Computed values

crystal & space group & case & method & remark & result \\
\hline
Mg$_{3}$Be$_{8}$Al$_{6}$Ge$_{2}$N$_{16}$ & P$\bar{3}$m1 & - & HSE06 & - & minimum vertical separation between the two lowest conduction bands near the CBM (HSE06, up to 5 eV) 0.56 eV \\
Ba$_{4}$Al$_{6}$O$_{12}$(O$_{2}$) & Fmm2 & - & HSE06 & - & calculated bandgap energy 4.32 eV \\
TiMoAl$_{2}$ (112) & I4/mmm & - & r²SCAN & - & work function 4.51 eV \\
Sn$_{2}$(CN$_{2}$)$_{3}$ & R$\bar{3}$c & - & r²SCAN & - & net magnetization 0.00 μB per atom \\
Ca$_{2}$HfSiO$_{6}$ & P2$_{1}$/c & - & r²SCAN & - & mass density 5.83 g/cc; signed distance to the hull of all other phases (positive above) 100 meV atom⁻¹; energy of cohesion 6.60 eV per atom \\
Dy2NiSn6 & Cmmm & - & r²SCAN & - & average volume per atom 24.0 Å³ per atom \\
NiRh3O8 & P2 & neutral O vacancy & r²SCAN & - & ΔM$_{tot}$ per vacancy -2.11 μB \\
MgAl$_{2}$ZrN$_{4}$ & P$\bar{3}$m1 & - & r²SCAN & - & average volume per atom 11.2 Å³ per atom \\
K$_{3}$MoO$_{5}$ & P3m1 & - & r2SCAN+U & - & G-modulus 14 GPa; modulus of elasticity 36 GPa \\
HfI$_{4}$ & C2/c & - & r2SCAN+rVV10 & - & G-modulus 7 GPa; modulus of elasticity 19 GPa \\
HfNiPd$_{2}$ & P6$_{3}$/mmc & - & r²SCAN & - & B$_{0}$ 196 GPa \\
Ni12In2AlTe2 & I4mm & - & PBEsol & the magnetic order is undecided & largest atomic magnetic moment 0.34 μB; saturation magnetic polarisation J$_{s}$ 0.06 T; magnitude of the spin polarisation P at the Fermi energy 28 %; energy of the lowest non-ferromagnetic order relative to the ferromagnetic state 0.0 meV per magnetic atom \\
Sr11Pb4Ti10O35 & I4 & - & r²SCAN & - & average volume per atom 13.0 Å³ per atom \\
LiZn$_{8}$GaSe$_{2}$S$_{8}$ & P2$_{1}$ & - & r²SCAN & - & mass density 4.16 g/cc; signed distance to the hull of all other phases (positive above) 17 meV atom⁻¹; energy of cohesion 3.22 eV per atom \\
Ta$_{4}$Rh$_{3}$ (20$\bar{2}$1) & P6/mmm & - & r²SCAN & - & work function 4.29 eV \\
PbTi$_{3}$O$_{7}$ & P2$_{1}$/m & - & r²SCAN & - & average volume per atom 12.2 Å³ per atom \\